Task: estimate the TASK result for a V_N–H pair near the Al$_2$SiO$_5$/GaN(0001) heterointerface (0.8 Å into the GaN from interface 2, the N face, (000-1), of GaN against Al2SiO5) (remark: one site in one model; the glass itself may hold the carrier; the passivant doesn't stay bonded at the defect; includes a wider rearrangement of the stack; its depth differs with its charge; the same calculation in HSE06 missed its lab check).
Answer: +4/+2 trap level above the GaN valence band edge 0.15 eV

Task: estimate the HISS result for an N vacancy near the interface of Si3N4 on the polar faces of GaN (6.0 Å into the GaN from interface 2, the N face, (000-1), of GaN against Si3N4, at a site bonded to 4 Ga) (remark: one site in one model; the same calculation in HSE06 missed its lab check).
Answer: +3/+1 trap level above the GaN valence band edge 0.84 eV, +1/0 trap level above the GaN valence band edge 3.45 eV and 0/-1 trap level above the GaN valence band edge 3.54 eV

Q: What does HISS give for C on Ga's site with added H near the interface of Al2O3 on GaN(0001) (3.3 Å into the GaN from interface 1, the Ga face, (0001), of GaN against Al2O3) (remark: one site in one model; a metastable level in HSE06; the passivant doesn't stay bonded at the defect; includes a wider rearrangement of the stack; involves a charge at which the stack's own anions bond to each other; the same calculation in HSE06 missed its lab check)?
A: The +4/+3 trap level above the GaN valence band edge is 2.00 eV.

Q: What does r²SCAN give for Ga on Si's site near the interface of SiO2 on the polar faces of GaN (2.0 Å into the amorphous SiO2 from interface 1, the Ga face, (0001), of GaN against SiO2, at a site bonded to 4 O) (remark: one site in one model; the same calculation in HSE06 missed its lab check)?
A: The 0/-1 trap level above the GaN valence band edge is 0.44 eV.

Q: What does TASK give for Ga vacancy (V_Ga) near the heterojunction of pseudomorphic Al$_{0.25}$Ga$_{0.75}$N with GaN(0001) (4.2 Å into the GaN from interface 2, the N face, (000-1), of GaN against Al0.25Ga0.75N, at a site bonded to 4 N) (remark: one site in one model; one charge is only metastable; the defect moves or rebonds away from this site; a broken-symmetry spin state; the same calculation in HSE06 missed its lab check)?
A: The +2/+1 trap level above the GaN valence band edge is -0.35 eV.

Task: estimate the TASK result for an Al vacancy near the interface of pseudomorphic Al0.5Ga0.5N on GaN(0001) (1.0 Å into the Al0.5Ga0.5N from interface 2, the N face, (000-1), of GaN against Al0.5Ga0.5N, at a site bonded to 4 N) (remark: one site in one model; a metastable level in HSE06; the defect moves or rebonds away from this site; not converged with the cell's size; the same calculation in HSE06 missed its lab check).
Answer: +3/+2 trap level above the GaN valence band edge 0.45 eV